Simulation summary

Crystal; Symmetry; System; Method; Remark; γ_surf [J m-2]
Th2PdN2(105) surface; I4/mmm; -; r²SCAN; perhaps lowered by a distortion; 0.84
B2 ZrRu; Pm-3m; (210) surface; r2SCAN+rVV10; -; 2.85
Cu2RbSi(0001) surface; P6_3/mmc; different surface termination; r2SCAN+rVV10; -; 0.71
Li2MgPt; Fm-3m; (111) surface, another cut; GGA-PBE; -; 0.81
PtPdMg(311) surface; Cmmm; -; r²SCAN; -; 1.44
BaUO4 (barium monouranate); I4_1/a; (123) surface; r2SCAN+rVV10; perhaps lowered by a distortion; 0.37
Ga4Mo2Zr3(11-22) surface; P6_3/mcm; -; r²SCAN; -; 1.97
Sr3Ge2O7(001) surface; I4/mmm; -; r²SCAN; -; 0.66
Y2RuPd; Fm-3m; (111) surface; r2SCAN+rVV10; -; 1.67
FeB-type thorium monosilicide(101) surface; -; -; GGA-PBE; -; 1.33
BaY2BeO5; I4/mcm; (001) surface; r²SCAN; -; 1.01
BaCaSi; Pnma; (101) surface; r2SCAN+rVV10; -; 0.68
Sr3Pd2As3; Cmcm; (010) surface; r²SCAN; -; 0.64
ReCe2N3(101) surface; Immm; -; r2SCAN+rVV10; -; 2.10
Cd2BaSb2(01-13) surface; P-3m1; -; r2SCAN+rVV10; -; 0.61
BeIr(310) surface; Pm-3m; -; GGA-PBE; -; 2.56
Cd2SbCl7; R-3m; (0001) surface, another cut; r2SCAN+rVV10; -; 0.05
AlAcF6(10-10) surface; R-3; -; r2SCAN+rVV10; -; 0.82
LuYTi4Ge2; Amm2; (001) surface; r²SCAN; -; 0.92
TiPdPb; F-43m; (311) surface; r2SCAN+rVV10; may be polar; 1.59
BeNH (beryllium imide); P4/nmm; (001) surface; r2SCAN+rVV10; -; 0.21
K2Mg2(SO4)3 (sulfate of potash magnesia); P2_13; (100) surface; r²SCAN; -; 0.73
Cs2PdBr4; P4/mmm; (101) surface; r2SCAN+rVV10; -; 0.22
SrIr2; Fd-3m; (111) surface; r²SCAN; -; 1.26
ordered Hf0.5Ti0.5(10-10) surface; P-6m2; -; r2SCAN+rVV10; -; 2.27
SnSc3B(310) surface; Pm-3m; -; r2SCAN+rVV10; -; 1.88
YMgSi; I4/mmm; (001) surface; r²SCAN; -; 0.98
Os3Ce(221) surface; Pm-3m; -; GGA-PBE; -; 0.99
Ba2Ni2Ga3Al; Cm; (100) surface, no spin; r²SCAN; -; 0.68
CsNiGe; Pnma; (100) surface, no spin; r²SCAN; -; 0.33
Ca4PbI4; C2/m; (10-1) surface; rev-vdW-DF2; -; 0.23
Au2Th(10-11) surface; P6/mmm; -; r2SCAN+rVV10; -; 1.40